{"formula": "pristine Cu(111)", "case": "surface Cu atom (bonded to 9 Cu, and to O of the adsorbate; 0.1 Å above the adsorbate-free surface's top heavy atom) beside intact adsorbed iPrOH, surface coverage 1.14 nm⁻²", "xc": "RPBE ΔSCF on r2SCAN+rVV10 geometries", "core-level Cu 2p3/2 binding energy (from the Fermi level, calibrated to one measured line) [eV]": 932.43, "core-level Cu 2p3/2 binding-energy shift (relative to the substrate's own line) [eV]": -0.38}